1. TiSi2(131) surface step SiI2OCH(CH3)2(ad) → SiIOCH(CH3)2(ad) + I(ad) (Strukturbericht C54, Si/Ti-terminated, cell edges a < b < c): r2SCAN+rVV10//rev-vdW-DF2 (remark: the same calculation in rev-vdW-DF2 missed its lab check) activation energy (Ea) relative to the adsorbed reactant state 0.02 eV
2. gas-phase bond fission of GeCl3(NCO) yielding GeCl2(NCO) + Cl: CCSD(T)//ωB97X-D3(BJ) (remark: not checked against measurements) BDE at 0 K 3.92 eV
3. monoclinic HfO2(010) between TiN(001) electrodes with 7.5 more O per nm², N atom (bonded to 5 Ti at 1.95 to 2.42 Å; 2.9 Å from the defect's centre; 0.3 Å into the electrode from the electrode's outer plane) at O on N's site (0.3 Å into the electrode from the electrode's outer plane) in a stack: LAK ΔSCF on r2SCAN geometries (remark: atoms' shifts narrowly missed their lab check; one small model of the interface) N 1s CLS vs. the same atom with the defect absent 0.21 eV
4. bond cleavage in HCHO* to yield HCO* and H* on Mo(110) with an acetylacetonate adlayer of 2.3 ligands nm⁻², 1.75 nm² cell, acac: acetylacetonate: rev-vdW-DF2 (remark: this method missed its lab check on clean surfaces' barriers; the layer has a lower arrangement that the search missed) activation energy (Ea) relative to the adsorbed reactant state 0.33 eV
5. unsupported (0001)-oriented slab of 4 cation layers from the P-3m1 hexagonal polymorph of La2O3, indexed on a 3.9 × 3.9 × 6.1 Å cell, 2×2 cell, with 1 × (3 O replaced by 2 N) on each face per 53 Å² cell: one-shot HSE06 on r2SCAN+rVV10 orbitals and geometries (remark: not checked against measurements; the k-mesh can miss a band edge) two-surface average ionization energy (IE) 4.64 eV, E_vac − E_CBM averaged over both faces 1.91 eV, calculated band-gap energy (counting any surface states) 2.73 eV
6. molybdenum monocarbide [P-6m2, hexagonal], vacancy-assisted palladium migration, on C's site, paired with a vacancy of C, rich limits set by the pure elements or spontaneous vacancies, ignoring other compounds: r²SCAN (remark: this method missed its lab check; an upper bound; diffusion in real samples may be far faster) Q with thermal equilibrium vacancies (Mo-rich limit) 3.87 eV, Q with thermal equilibrium vacancies (C-rich limit) 4.29 eV
7. 2H-MoSe2 (P63/mmc) with Cl on 6.25% of the Se sites (2.0×10²¹ cm⁻³), bulk layered crystal, periodic array of neutral dopants, at the undoped r2SCAN+rVV10 lattice, site symmetry 3m, no spin-orbit coupling: r2SCAN on r2SCAN+rVV10 geometries (remark: not checked against measurements; another form is close in energy, and other methods may prefer it) valence-band shift ΔEv relative to the undoped crystal, aligned at the host cores -0.061 eV, unfolded spectral weight of the valence band maximum 97 %, Cl share of the VB edge 0.5 %, VBM spin splitting (minority − majority) 0.078 eV, conduction-band shift ΔEc relative to the undoped crystal, aligned at the host cores -0.069 eV, conduction-band-edge spectral weight after doping 74 %
8. reaction Ti(N(CH3)2)2Cl2* → Ti(CH3NCH2)(N(CH3)2)Cl2* + H* on Al-terminated γ-TiAl(110) precovered with 7.3 Cl per nm², 1.37 nm² cell: RPBE//rev-vdW-DF2 (remark: the layer has a lower arrangement that the search missed; the barrier may be too high, as the path starts above the reactants' lowest state; the surface itself rearranges; counts from the reactant's rearranged layer; the top may be too high, as its layer is in a higher form than the reactant's; the search may have missed a lower arrangement of the layer; may include a further rebuilding of the surface; the layer is metastable; the barrier may be too low, as DFT didn't follow the whole path; any barrier to entering the layer is left out) ETS relative to the gas-phase reactant 2.95 eV
9. 2-atom Mg cluster on TiN(111) terminated by a complete NH layer at the positions of the next N layer, unreacted with the surface: PBEsol (remark: the same calculation in r2SCAN+rVV10 missed its lab check; an idealized termination) energy of the non-flat (heaped or upright) geometry referenced to the flat-lying geometry 1.21 eV
10. Nb on Hf's site near the interface of monoclinic HfO2(001) on amorphous SiO2, 1.0 Å into the monoclinic HfO2 from interface 2, at a site bonded to 7 O: HISS (remark: one site in one model; the same calculation in HSE06 missed its lab check) effective U for charge state 0 1.20 eV
11. one sodium atom adsorbed on a 1T-phase ZrS2 monolayer: transition-state theory on rev-vdW-DF2 with r2SCAN+rVV10's prefactor (remark: the same calculation in r2SCAN+rVV10 missed its lab check on barriers; only a scale, as the barrier is under 3 kT) single-path hopping rate in the most favorable direction at 250 °C 1.7e+11 s⁻¹, single-path hopping rate in the most favorable direction at 400 °C 3.2e+11 s⁻¹
12. ruthenium [Fm-3m, cubic], under a constant hydrostatic tension of 2 GPa, in tension along [111], other stresses relaxed, stress and strain counted from the hydrostatic state: r²SCAN (remark: not checked against measurements; approximate; only a few wavevectors were tested) σ_true at first loss of stability (by phonon softening) 17.4 GPa, nominal tensile strain at the onset of instability 3.3 %